Calculated properties

r2SCAN+SOC gives RbLi2F3 (100) (Immm, orthorhombic) (film thickness 3.8 Å) a calculated direct band gap of 6.646 eV.
r²SCAN predicts that the (0001) surface of Co$_{2}$Sn$_{3}$ (P6$_{3}$/mmc, No. 194) (slab thickness = 6.3 Å) (remark: doubtful) has an electronic density of states near the Fermi level (within about 0.2 eV) of 0.591 states/eV per atom.